First-principles data

Task: estimate the r2SCAN+U result for Fe2O3 (space group Ia-3) (at 300 K).
Answer: frequency at 50% cumulative lattice thermal conductivity 72 cm-1 and frequency at 90% cumulative lattice thermal conductivity 168 cm-1

Task: estimate the r2SCAN result for K2Te2O5 (space group P2_1/c) (at T = 300 K).
Answer: frequency at 50% cumulative lattice thermal conductivity 35 cm-1 and frequency at 90% cumulative lattice thermal conductivity 137 cm-1

Q: What does r2SCAN give for Ba2MgSeO6 (space group Fm-3m) (at 600 K)?
A: The frequency at 50% cumulative lattice thermal conductivity is 72 cm-1 and the frequency at 90% cumulative lattice thermal conductivity is 196 cm-1.

Task: estimate the r2SCAN+rVV10 result for Ba3LaS4 (space group P2/c) (at 600 K).
Answer: frequency at 50% cumulative lattice thermal conductivity 49 cm-1 and frequency at 90% cumulative lattice thermal conductivity 70 cm-1